Computed values

[DFT-r2SCAN] As1 In6 P2 Sb3 (Pmm2) (remark: without LO-TO splitting): highest Γ-point phonon frequency = 290 cm-1
[DFT-PBE] Co1 Fe1 Ni1 V1 (Pmmm) (remark: doubtful): magnetic moment = 0.45 μB/atom
[DFT-PBEsol] C1 Cd1 O1 (I212121), +1% biaxial strain parallel to (001): total energy per atom referenced to zero strain = 0.125 meV atom⁻¹, direction-averaged in-plane stress σip (positive for tension) = 0.248 GPa
[DFT-PBEsol] Ge1 O8 Zr3 (I-42m) (remark: doubtful): electron effective mass = 1.25 m_e
[SevenNet-l3i5 (machine-learned potential)] Cs2PbSnI6 (P4/m): stiffness matrix element C44 = 4.03 GPa
[vdW-DF2] GeSiO4 (Cmmm): calculated bandgap = 1.58 eV
[MACE-MPA-0 (machine-learned potential)] Al1 B1 Ga2 Sb4 (Cm): elastic-constant Debye temperature TD = 244.7 K
[DFT (LDA)] Mn2P2O7 (P21/c), +1.6% biaxial strain in the (001) plane (remark: not the ground state): magnetic moment = 0.91 μB/atom
[DFT-PBEsol] Al1 Bi1 Se3 (R3c): directionally averaged hole effective mass (harmonic mean) = 0.455 m_e
[DFT-PBE] Ba1 Cu2 O4 Sr1 (Amm2): E_form = -1.63 eV per atom
[MACE-MPA-0 (machine-learned potential)] Al9 Ni1 (P-6m2): E_form = -0.08 eV per atom
[MACE-MPA-0 (machine-learned potential)] Ge1 Mg1 O4 Zn1 (I212121), -1.2% [010] uniaxial strain: volume = 12.6 Å³ per atom
[WC] hexagonal hafnium diboride, -1.5% [0001] uniaxial strain: D(E) averaged from about 0.2 eV below to about 0.2 eV above EF = 0.094 states/eV per atom
[DFT-PBEsol] Ba1 Sr4 (R-3m): D(E) averaged from about 0.2 eV below to about 0.2 eV above EF = 1.304 states/eV per atom
[DFT-PBEsol] Cr1 N2 Ti1 (P-3m1), +1% biaxial strain parallel to (0001): volume = 9.0 Å³ per atom
[WC] Au1 Cu2 Sn1 (Fm-3m), in the Cu2CoSn lattice: calculated bandgap = 0.00 eV
[SevenNet-0 (machine-learned potential)] As3 Ga5 Sb2 (R3m), -0.5% biaxial strain parallel to (0001): volume = 25.9 Å³ per atom
[DFT-PBEsol] Cu2O (Pn-3m) (remark: without LO-TO splitting): highest Γ-point phonon frequency = 659 cm-1; vs experiment: highest zone-centre phonon = 637 cm⁻¹ (Γ4- (Γ15-) mode)
[AM05] Pb1 Sc2 (P63/mmc): D(E) averaged from about 0.2 eV below to about 0.2 eV above EF = 1.625 states/eV per atom
[DFT-PBE] Al1 As4 In3 (Pmm2), in the In3AlP4 lattice: electron effective mass = 0.05 m_e
[DFT-PBEsol] Co1 Hf2 Mn1 (P4/mmm), P4/mmm ordering, 67% unlike pairs: D(E) averaged from about 0.4 eV below to about 0.4 eV above EF = 0.811 states/eV per atom, configurational energy relative to the ordered P4/mmm structure containing 33% unlike pairs = 23.08 meV atom⁻¹
[DFT (LDA)] Ag1 Al2 Co1 (P4/mmm): magnetic moment = 0.09 μB/atom
[DFT-PBEsol] Li2PdO2 (Immm): arithmetic mean of the Voigt and Reuss shear moduli = 46.66 GPa, aggregate Young's modulus Y (VRH) = 121.1 GPa, isotropic Poisson ratio (VRH) = 0.297, longitudinal acoustic velocity (polycrystalline average) = 5.728 km/s, polycrystalline transverse sound velocity = 3.075 km/s
[DFT-PBEsol] Ga2 Ti1 (P6/mmm): D(E) averaged from about 0.2 eV below to about 0.2 eV above EF = 0.833 states/eV per atom, mean magnitude of the group velocity on the Fermi surface = 2.768 10⁵ m/s, degree of spin polarisation around EF = 33.33 %, highest spin magnetic moment among all atomic sites = 0.310 μB
[GFN1-xTB (tight binding)] As1 In3 P2 (P3m1): bulk elastic modulus = 62 GPa
[GFN1-xTB (tight binding)] Mo1 Nb1 S3 Se1 (P3m1): volume = 17.4 Å³ per atom
[GFN1-xTB (tight binding)] β-trisilicon tetranitride, -1.5% biaxial strain parallel to (0001): electron effective mass = 1.35 m_e; vs experiment: Si3N4 (amorphous): electron mass = 0.5 m_e (film, approximate value)
[DFT-PBEsol] Cd1 Li2 Mg1 (P63/mmc): volume = 20.8 Å³ per atom
[PET-OMat-S (machine-learned potential)] Al2 C3 Hf8 N3 (P3m1): bulk elastic modulus = 178 GPa
[DFT-PBEsol] Cd1 Ga3 O12 Sc3 Zn2 (Cm), -2% [010] uniaxial strain: total energy per atom referenced to zero strain = 2.545 meV atom⁻¹, uniaxial stress (tension positive) = -3.394 GPa
[vdW-DF-cx] lithium orthoantimonate (I4/mmm), +0.8% biaxial strain parallel to (001): total energy per atom referenced to zero strain = 1.135 meV atom⁻¹, direction-averaged in-plane stress σip (positive for tension) = 2.326 GPa
[DFT-PBE] S7 Se1 Ti4, freestanding sheet: work function = 5.61 eV